Compound & Space group & Functional & Density [g/cm³] & Energy above competing phases [meV/atom] \\
\hline
(NF3)(BrF5) & P21/m & r2SCAN+D4 & 2.70 & 7 \\